Simulation summary

compound; space group; system; experimental value; theory; calculated band gap [eV]
TiPdGe; Pnma; -1.5% biaxial strain in the (100) plane; -; TPSS; 0.00
Zn₂GaGe (zinc gallium germanide); Pmma, #51; -; -; HSE06; 0.00
Pb₂AlNbO₆ (lead aluminum niobium oxide); Fm3̄m, #225; -; -; DD-r2SCANH; 3.91
C8H6N2O2S4; P-1; -; -; optB86b-vdW; 1.23
Pd-Pt compound PdPt₅; C2/m, #12; at 7.5 GPa; -; r²SCAN; 0.00
Ti-Co compound TiCo; Pm3̄m, #221; uniaxial [111] strain of -1.2%; unstrained TiCo (Pm-3m): band gap = 0 eV (a metal, no gap); GW (G0W0 from PBEsol); 0.00
CTe₂; Pbcn, #60; -; -; LDA; 0.88
ordered Mg₀.₅Zn₁.₅LaAl₂; P4̄m2, #115; -; -; PBEsol; 0.00
ordered Mg₀.₂₅Cd₀.₂₅Zn₀.₅S; R3m, #160; (0001) biaxial strain, ε = +1.5%; -; HSE06; 2.79
ordered Ge₀.₈₇₅Si₀.₁₂₅; P4̄m2, #115; -; -; HSE03; 0.72
wurtzite CdS; P63mc; -; band gap = 2.42 eV (bulk); HSE06@PBE; 2.13
KNbSe₂ (potassium niobium selenide); P6₃/mmc, #194; -; -; GW (G0W0 from PBEsol); 1.00
C₁₅Bi₂O₁₅W₃; P1̄, #2; -; -; DD-PBE0+SOC; 2.95
La2BiTe; Cmme; +1.5% biaxial strain in the (001) plane; -; HSE06; 0.00
C₄H₅N₃O₂; P1, #1; -; -; HSE12; 3.59
2H-TaS2; P63/mmc; +2.4% uniaxial strain along [1-100], other dimensions held; -; r2SCAN+D3(BJ); 0.00
Ru₂CoSi (ruthenium cobalt silicide); F4̄3m, #216; -; -; HSE06; 0.00
W2AlPt; Pmmm; -; -; PBEsol; 0.00
Pb₆S₂SeTe₃; Pmmm, #47; (001) biaxial strain, ε = -0.75%; -; PBEsol; 0.00
ordered CaInAs₀.₂₅P₀.₇₅; Pm, #6; -; -; HSE06; 0.00
Co8BC3; C2/m; spins ferromagnetic; -; HSE06; 0.00
BaSF₆; C2, #5; -; -; HSE06; 5.99
Ti-Cu-Al compound TiCuAl₂; P4/mmm, #123; using the TiPtAl₂ cell parameters; -; M06-SX; 0.00
C₃H₂₀N₄O₁₀; Fmm2, #42; at 4 GPa; -; HSE06+D3(BJ); 7.18